{"compound": "SrCaAg3", "space_group": "Cmcm", "method": "r2SCAN", "number of electrons in occupied 4d states per Ag atom": 9.9, "occupied Ag 4d band centre relative to E_F [eV]": -4.98}
{"compound": "YNi9In2", "space_group": "P4/mbm", "method": "r2SCAN", "number of electrons in occupied 5p states per In atom": 2.5, "occupied In 5p band centre relative to E_F [eV]": -3.98}